Q: What does r²SCAN give for an O atom (bonded to 2 Ga and 1 Zn; 2.98 Å from the defect) at an O vacancy holding one H (charge -1; as H on metal; the missing O was bonded to 2 Ga and 1 Zn; nearest metals Zn at 1.7 Å, Ga at 1.7 Å, Ga at 2.9 Å, Ga at 3.5 Å and In at 3.8 Å) in InGaZnO$_{4}$ in a low-density amorphous state at 4.75 g/cm³ (remark: such values missed their lab check; a learned potential made the glass; metals trap two of the electrons, and in HSE06 such forms are almost never as stable as charge +1)?
A: The nuclear quadrupole coupling constant C_Q of ¹⁷O is 6.06 MHz and the EFG asymmetry parameter η is 0.31.